First-principles data

Crystal; Space group; Case; Functional; Result
chalcopyrite copper indium diselenide; I-42d; Au substitutional on Cu (Au(Cu)), 1 in 8; r2SCAN; "lattice constant a 5.835 Å; lattice constant c 11.72 Å; mean distance from the doped site to its 4 nearest neighbours 2.595 Å; change in volume per atom 1.489 %"
paraguanajuatite (bismuth selenide); -; Sb substitutional on Bi (Sb(Bi)), 1 in 14; r2SCAN+D3(BJ); "lattice constant a 4.136 Å; lattice constant c 29.40 Å; mean distance from the doped site to its 6 nearest neighbours 2.924 Å; change in volume per atom -0.323 %"
CoCu2Al4; -; (100) film, about 12 Å thick (on the ordered crystal's own axes); PBEsol; "lattice constant a 2.785 Å; lattice constant b 8.019 Å; mean distance to the nearest neighbour 2.505 Å; height between the outermost atoms 11.37 Å"
GaInCu₆; P-6m2; -; r2SCAN; "lattice constant a 5.310 Å; lattice constant c 4.261 Å"
MnMoNbTa; P4mm; -; r2SCAN; "lattice constant a 3.139 Å; lattice constant c 6.288 Å; density 11.38 g/cm³; mean distance to the nearest neighbour 2.702 Å; shortest distance between two atoms 2.684 Å"
PdBi₂; Fm-3m; Sb substitutional on Bi (Sb(Bi)), 1 in 16; r2SCAN; "lattice constant a 6.794 Å; mean distance from the doped site to its 4 nearest neighbours 2.868 Å; change in volume per atom -0.572 %"
Zn₅Cd₂Te₇; P1; Bi substitutional on Te (Bi(Te)) (site 7 of 7), 1 in 14; r2SCAN; "lattice constant a 4.362 Å; lattice constant b 7.649 Å; lattice constant c 13.42 Å; mean distance from the doped site to its 4 nearest neighbours 2.722 Å; change in volume per atom 0.382 %"
Al₄IrYSi₂; P4/mmm; -; r2SCAN; "lattice constant a 4.167 Å; lattice constant c 8.137 Å"